Calculated properties

Formula	Space group	System	Functional	Remark	Result
pristine (110) surface of rutile SnO2	-	ordered monolayer of the sulfonic acid C8H18O3S (R-SO3H → RSO3* + H*, R = octyl, H* on a surface anion)	rev-vdW-DF2	not checked against measurements; sensitive to the slab's thickness; a small difference, which magnifies errors	differential reaction energy per molecule from 2.33 to 3.11 molecules/nm² (negative = favorable) -2.2 eV
the reaction CH3CH(CH3)OH* → CH3CH(CH3)O* + H* on Rh(111) precovered with 1.9 (MeCp) per nm²	-	1.57 nm² cell	RPBE//rev-vdW-DF2	any barrier to entering the layer is left out	transition-state energy relative to the gas-phase reactant 1.08 eV
baddeleyite (zirconium oxide)	-	Tc-on-Zr substitution, spin-polarized, total moment 1 μB at charge state -2 and 2 μB at charge state -3	r2SCAN meta-GGA	the spin is unsure; a lower electronic state was found; one charge is never the lowest (negative U); one charge would lose its carrier to a band; such energies were too low in their lab check	vertical optical ionization energy, electron to the conduction band, initial charge state -3 1.56 eV
bare Ir(111) substrate	-	ordered monolayer of the thiol C10H5F17S (R-SH → RS* + ½ H2, R = 1H,1H,2H,2H-perfluorodecyl), Γ = 2.24 molecules nm⁻², 1/cell	optB88-vdW on rev-vdW-DF2 geometries	not checked against measurements; noisy by about 0.05 eV	work function of the surface without the monolayer 5.77 eV
sphalerite (zinc(II) sulfide)	-	Zr-on-Zn substitution	r2SCAN meta-GGA	-	dNN(Zr–S) at q = +1 2.49 Å; zirconium displacement from the lattice site in the +1 charge state 0.06 Å; dNN(Zr–S) at q = 0 2.50 Å; zirconium displacement from the lattice site in the 0 charge state 0.01 Å
SiO2(101) (α-cristobalite, single SiOH: 4.9 nm⁻²)	-	S atom (in FeHS; bonded to H and Fe; accepting an H bond from O) of the adsorbed product of the step O-Fe(C5H5)* + H2S → O-Fe(SH)* + CpH (earlier: FeCp2 binds at O-H and loses Cp as CpH), θ = 0.61 nm⁻²	HSE06 ΔSCF on r2SCAN+rVV10 geometries	its lab check passed, but had no case like this; the product may have lower forms; less sure, as electrons probably drifted into a level that the hole pulls down	S 2p3/2 binding energy (referenced to the vacuum level of the adsorbate-free surface, calibrated to one measured line) 168.06 eV
amorphous MgAl2O4	-	one triplet O2 molecule, at one cell's lowest site, centred 2.29 Å from the nearest atom of the undisturbed glass, closest contact O to Mg 2.24 Å, at rest	r2SCAN+rVV10	a learned potential made the glass; bonds of the glass change; the search can miss sites where the gas takes an electron or reacts	sum of the net Bader charges of the molecule's atoms -0.15 e; ratio of the molecule's spin magnetic moment to its gas-phase value 0.94; guest molecule bond length 1.237 Å; maximum atomic displacement of the glass 0.32 Å; distortion energy of the glass matrix 0.22 eV
InGaZnO4 (amorphous)	-	Zn atom (bonded to 5 O; 3.92 Å from the defect) at an O vacancy with one H 2.7 Å away (charge -1; as H on metal; the missing O was bonded to 1 In and 3 Zn; the metals nearest to the vacant site are In at 1.4 Å, Zn at 2.2 Å, Zn at 2.4 Å, Zn at 3.0 Å and In at 3.2 Å)	r2SCAN meta-GGA	not checked against measurements; a learned potential made the glass; metals trap two of the electrons, and in HSE06 such forms are almost never as stable as charge +1; includes a lasting rearrangement of the glass; without the cell's charged background, about 0.2 eV higher per unit of positive charge; with the core hole its sign may differ	Zn 1s binding energy shift in the initial-state approximation, relative to the Zn mean in the pristine film -0.04 eV; initial-state Zn 1s core-level binding energy shift relative to the same atom in the defect-free structure 0.12 eV
adsorbate-free Al(111)	-	F atom (bonded to C; F-C 1.38 Å; one of 4 alike) of intact adsorbed hexafluorobutadiene, θ = 0.91 nm⁻²	PBEsol ΔSCF on r2SCAN+rVV10 geometries	not checked against measurements; at best metastable, as a reacted form is lower	EB(F 1s) plus adsorbate-free surface work function, minus EB of F bonded to C in gaseous C4F6 (F–C 1.31 Å) -4.74 eV
gaseous POBr	-	name: bromooxophosphorus	binary-encounter-Bethe (BEB) theory on G0W0 levels//ωB97X-D3(BJ)	this method missed its lab check	σ_max (total electron-impact ionization) 8.64 Å²
hexagonal titanium diboride	P6/mmm	AlB2-type phase, stretched in the [0001] direction under uniaxial stress conditions	r2SCAN meta-GGA	past the first instability in r2SCAN	relative change in volume ΔV/V0 under 27.5% tensile strain 22.6 %; relative change in volume ΔV/V0 under 30% tensile strain 24.7 %; relative change in volume ΔV/V0 under 32.5% tensile strain 26.9 %; relative change in volume ΔV/V0 under 35% tensile strain 29.1 %; relative change in volume ΔV/V0 under 37.5% tensile strain 31.1 %; relative change in volume ΔV/V0 under 40% tensile strain 33.1 %
amorphous Ga-Zn oxide (Ga:Zn = 5:1)	-	O atom (bonded to 3 Ga; 2.48 Å from the defect) at an O vacancy holding two H (charge 0; as two H on metals; the missing O was bonded to 3 Ga; nearest metals Ga at 1.7 Å, Ga at 1.9 Å, Ga at 2.0 Å, Ga at 3.2 Å and Zn at 3.2 Å)	LAK on r2SCAN geometries	such values missed their lab check; a learned potential made the glass; includes a lasting rearrangement of the glass	¹⁷O quadrupolar coupling constant C_Q 4.76 MHz
amorphous mixed oxide of indium, gallium and zinc in the atomic proportions 2:1:3	-	O atom (bonded to 3 Zn; 3.04 Å from the defect) at interstitial H (charge -1; as a hydroxyl; nearest metals Zn at 2.1 Å, Zn at 2.3 Å, Zn at 2.4 Å, In at 2.5 Å and In at 2.7 Å)	HSE06 on r2SCAN geometries	such values missed their lab check; a learned potential made the glass; the structure isn't a minimum in HSE06; metals trap two of the electrons, and in HSE06 such forms are almost never as stable as charge +1; includes a lasting rearrangement of the glass	¹⁷O quadrupolar coupling constant C_Q 4.90 MHz
Al(CH3)2Cl adsorbed on Al/Ni-terminated NiAl(110) precovered with 3.0 Me-amd per nm²	-	1.64 nm² cell, Me-amd: N,N'-dimethylacetamidinate	r2SCAN+rVV10//rev-vdW-DF2	the same calculation in rev-vdW-DF2 missed its lab check on clean surfaces; the clean surface's cell may differ in width; it binds differently on the clean surface	E_ads − E_ads(clean surface), positive if weaker 0.72 eV
the reaction MoCp2Cl2* → Mo(cyclo[CCHCHCHCH])CpCl2* + H* on Mo(110) precovered with 11.4 O per nm²	-	1.75 nm² cell	r2SCAN+rVV10//rev-vdW-DF2	the same calculation in rev-vdW-DF2 missed its lab check on clean surfaces' barriers; the layer has a lower arrangement that the search missed; the layer rearranges into a higher form than its reference, and a lower one may exist; any barrier to entering the layer is left out	transition-state energy relative to the gas-phase reactant -1.59 eV
Mg-substituted Al dangling bond (three N back-bonds) near the Si3N4/polar Al0.25Ga0.75N interface	-	0.7 Å inside Al0.25Ga0.75N from interface 1, where its (0001) metal face meets Si3N4	r2SCAN meta-GGA	one site in one model; shallow levels aren't counted	lowest-energy charge state over the entire Al0.25Ga0.75N bandgap 0.00 e
bare AlN (10-10) substrate	-	surface N atom (bonded to 3 Al, and to C of the adsorbate; 0.1 Å above the adsorbate-free surface's top heavy atom) beside intact adsorbed Mo(CO)6, θ = 1.08 nm⁻²	r2SCAN+rVV10	a bond of the surface opens	shortest N–Al bond length 1.95 Å; longest N–Al bond length 1.96 Å; bond length between surface N and adsorbate C 1.44 Å
alpha-aluminium oxide	R-3c	complex of an Y-on-Al substitution and an Y-on-Al substitution, charge -1, spin 1/2, about C1 symmetry, nucleus: O with 3 Al at 1.79 to 1.97 Å and 1 Y at 2.11 Å, 3.25 Å from the atom with the most spin	PBEsol on HSE06 geometries	the sign means little, as η is near 1	oxygen-17 quadrupole coupling constant (QCC) -2.89 MHz
cubic ordered ZnSe0.25S0.75	P-43m	N in an interstitial position, ordered alloy, under the most favorable growth conditions for the defect, Δμ_N = -1.03 eV relative to the elemental phase	r2SCAN with HSE06 band edges	a lower state may be missing; not checked against measurements	E_f(q = +2, EF = E_VBM) 3.75 eV; E_f(q = +1, EF = E_VBM) 3.40 eV; E_f(q = 0, EF = E_VBM) 4.41 eV; E_f(q = -1, EF = E_VBM) 6.50 eV; E_f(q = -2, EF = E_VBM) 9.73 eV; defect formation energy at mid-gap 4.41 eV
orthorhombic antimony(III) sulfide	-	Pt in an interstitial position	DD-RSH-CAM	-	dNN(Pt–S) at q = +4 2.41 Å; dNN(Pt–S) at q = +2 2.34 Å; dNN(Pt–S) at q = 0 2.20 Å; dNN(Pt–S) at q = -2 2.41 Å
wurtzite-type GaN with calcium substituted on 16.7% and zirconium on 16.7% of the cation sites	-	(0001) thin film under +2% biaxial strain, one quasirandom Ga32Ca8Zr8N48 supercell, monodomain state	r2SCAN+rVV10	not checked against measurements	piezoelectric coefficient e33 1.96 C/m2; piezoelectric coefficient e31 -0.39 C/m2; piezoelectric coefficient e15 -0.18 C/m2; effective piezoelectric stress coefficient e31,f of a clamped film -1.46 C/m2
hexagonal tantalum(III) nitride	P-6m2	migration of the Cl interstitial, Cl on the N site with that atom kicked out in the ground state, along the fastest diffusion direction, [001]	r2SCAN + harmonic transition-state theory	not checked against measurements; the small cell strains the interstitial, raising its energy; the small cell strains the saddle, raising its energy; a lower path may have been missed; most of the impurity would be trapped at vacancies, so a measured diffusivity would be lower; reaching this path from the most stable site may cost more	log₁₀[D(100 °C)/(m² s⁻¹)] -62.7; log₁₀[D(400 °C)/(m² s⁻¹)] -37.8; log₁₀[D(800 °C)/(m² s⁻¹)] -26.2; diffusion Ea (local Arrhenius slope, 400 °C) 4.13 eV; log10 of the diffusion pre-exponential factor D0 (m²/s) at 400 °C -6.8
hexagonal niobium(III) nitride	P-6m2	Pd solute, chemical potentials bounded by the elemental phases or spontaneous vacancy formation, competing compounds not considered	r2SCAN meta-GGA	not checked against measurements	Nb-rich equilibrium activation enthalpy of interstitial diffusion, with its most stable site as the zero of energy 9.22 eV; N-rich equilibrium activation enthalpy of interstitial diffusion, with its most stable site as the zero of energy 11.87 eV
Mn at the Rh(111)/TaN(0001) coincidence interface with N-terminated WC-type TaN	-	Rh replaced by a solute atom 0.8 Å from the interface, coverage one solute per 1.00 nm², 16 and 13 surface cells matched, relative rotation 13.9°, TaN strained 1.5% and 1.5%	r2SCAN meta-GGA	not checked against measurements; an idealized interface, with no sites tried inside the TaN	solute segregation energy, referenced to a substitutional site in bulk Rh (negative values favour segregation) -0.56 eV
orthorhombic titanium monosilicide	Pnma	S in an interstitial position, S at its preferred site, with 4 Ti and 4 Si in its coordination shell	r2SCAN meta-GGA	rough, from a coarse k-mesh	defect relaxation volume 18.1 Å3
silicon nitride wet-etch step in which H2O cleaves the Si-N bond of the model cluster SiF3-NHSiH3 in aqueous solution	-	microsolvated with 1 extra H2O, in neat H2O, associative (via adduct)	LC-ωPBE-D3(BJ)/SMD//B3LYP-D4	this method missed its lab check; the change with temperature is unreliable; ωB97M-V's Si-N barriers are far below those from measured etch rates	decadic logarithm of the Eyring–Polanyi rate per bond in s⁻¹ at 80 °C in neat water 3.2; decadic logarithm of the Eyring–Polanyi rate per bond in s⁻¹ at 160 °C in neat water 3.4
cubic yttrium(III) oxide	-	Zn-on-Y substitution, Y sublattice position coordinated by 6 O atoms, mean separation 2.28 Å, total spin magnetization 3 μB (charge state +2), 2 μB (charge state +1), metastable state of the +1 defect	DD-r2SCAN	the same atoms are lower as another defect; the spin is unsure; such values missed their lab check	energy released on relaxing charge state +2 from the equilibrium geometry of charge state +1 to its own 1.32 eV; dimensionless Huang–Rhys coupling constant S for the defect relaxing in charge state +2 from its charge +1 geometry 48; effective phonon energy ħΩ in charge state +2, along the +2/+1 configuration coordinate 23 meV; energy released on relaxing charge state +1 from the equilibrium geometry of charge state +2 to its own 1.35 eV; dimensionless Huang–Rhys coupling constant S for the defect relaxing in charge state +1 from its charge +2 geometry 48; effective phonon energy ħΩ in charge state +1, along the +2/+1 configuration coordinate 24 meV
P substituting for Si at the coincidence interface of Si-terminated CoSi2(111) with N-terminated wurtzite AlN(000-1)	-	one solute atom per 1.10 nm², matched at 9:13 surface cells, rotated by 13.9°, AlN strained by 0.7% and 0.7%	GGA-PBEsol	not checked against measurements; an idealized interface, with no sites tried inside the AlN	impurity segregation energy at the most favourable site with respect to a substitutional lattice site in bulk CoSi2 (negative = exothermic) -0.07 eV
amorphous Ga-Zn mixed oxide with a molar Ga-to-Zn ratio of 2:1	-	O atom (bonded to 2 Ga and 1 Zn at 1.79 to 1.90 Å), quenched, defect-free, sample ID 4	r2SCAN meta-GGA	such values missed their lab check; a learned potential made the glass	¹⁷O quadrupolar coupling constant C_Q 5.53 MHz; ηQ 0.45
substitutional P on the Ti site in amorphous Ti42Si8N50	-	arithmetic mean over sites	RPBE on r2SCAN geometries	not checked against measurements; a learned potential made the glass; sites were chosen for an easy hop of the host's atom	Em into a neighbouring V_Ti 1.27 eV
gaseous AlMe2(OMe)	-	name: methoxodimethylaluminium	G0W0@ωB97X-D3(BJ)//ωB97X-D3(BJ)	-	binding energy of occupied level 1, counted from the highest, with levels of like energy grouped 10.1 eV
surface reaction AlF2* → AlF* + F* on aluminum-terminated D023-ZrAl3(110)	-	-	rev-vdW-DF2	this method missed its lab check	Ea from the adsorbed reactant 0.57 eV